formula & symmetry & system & functional & remark & result \\
\hline
Mn8GaGe3 & Amm2 & - & optPBE-vdW & - & net magnetic moment μ 1.81 μB per atom \\
lanthanum indium germanide La$_4$InGe & P2$_1$/m, #11 & - & HISS & - & DOS within ~0.4 eV of E$_F$ 0.781 states/eV per atom \\
Ag2HgSiS3Se & Cm & (010) surface, 11.8 Å film & SCAN+rVV10 & doubtful: it includes the strain energy of another functional's geometry & surface energy σ 0.44 J/m^2 \\
Ti-Ru-Au compound Ti$_2$RuAu & P4/mmm, #123 & (110) surface plane, thickness t = 10.7 Å & PET-OMat-S (machine-learned potential) & - & surface energy σ 1.63 J/m^2 \\
HfS2 & Fd-3m & (001) surface, 5.1 Å film & r²SCAN & - & ionization potential 6.21 eV \\
RhAuCuZn & F-43m & neutral Zn vacancy, 32-atom cell & r²SCAN & - & DOS within ~0.4 eV of E$_F$ 0.430 states/eV per atom \\
palladium tin sulfide PdSnS & Pca2$_1$, #29 & - & GGA-PBEsol & - & bulk modulus 112 GPa \\
lanthanum cobalt silicide La$_2$CoSi & R3m, #160 & calcium dopant on a lanthanum site (CaLa) (site 1 of 2), 1-in-14 replacement & GGA-PBEsol & - & a-axis length 4.034 Å; lattice parameter c 22.61 Å; mean dopant–neighbour distance over the 6 closest atoms 3.035 Å; change in average atomic volume -0.393 % \\
Zr-Ti-Ni compound Zr$_4$Ti$_2$Ni$_9$ & Cm, #8 & - & BEEF-vdW & - & DOS within ~0.4 eV of E$_F$ 0.855 states/eV per atom \\
Fe-Pd-Au compound Fe$_2$Pd$_8$Au & - & (001) film, roughly 12 angstroms thick, using the ordered phase's crystallographic axes, outermost palladium atoms replaced by platinum & GGA-PBEsol & - & DOS within ~0.2 eV of E$_F$ 0.782 states/eV per atom; spin polarisation near the Fermi level -40.89 %; maximum atom-resolved spin moment 3.385 μ_B \\
V-Mo-Ir compound V$_6$Mo$_5$Ir & Immm, #71 & neutral iridium-on-molybdenum antisite (Ir$_\text{Mo}$) (site 2 of 3), vs. pure elements, 24 atoms/cell & HSE & doubtful: it includes the strain energy of another functional's geometry & E$_{form}$ -1.46 eV \\
zirconium nickel silicide Zr$_3$NiSi$_3$ & C2/m, #12 & germanium dopant on a silicon site (GeSi) (next to 1 Ni, 1 Si and 7 Zr), x_Ge = 16.7% & GGA-PBEsol & - & DOS within ~0.4 eV of E$_F$ 0.498 states/eV per atom \\
Be-Ru compound Be$_2$Ru & P6$_3$/mmc, #194 & neutral ruthenium-on-beryllium antisite (RuBe) (site 1 of 2), 36-atom cell, Be-rich growth conditions & r²SCAN & - & E$_{form}$ 3.07 eV \\
ordered Sb$_2$S$_{1.5}$Te$_{1.5}$ & P2/m, #10 & sheet, N = 2 layers & r²SCAN+D3(BJ) & - & cleaving energy 0.31 J/m^2 \\
Y-Zn-Sn compound Y$_6$Zn$_5$Sn & Immm, #71 & neutral boron interstitial (B$_\text{i}$), cell size N$_{atoms}$ = 24 & LDA & - & DOS within ~0.4 eV of E$_F$ 0.717 states/eV per atom \\
SrCo2GeP & I4mm & neutral Co interstitial, 25-atom cell & GGA-PBEsol & - & DOS within ~0.4 eV of E$_F$ 0.637 states/eV per atom \\